Simulation summary

When MoH$_{5}$C$_{9}$O$_{3}$F$_{3}$ in P1 is calculated with r2SCAN+rVV10, the electron effective mass m* is 24.00 mₑ.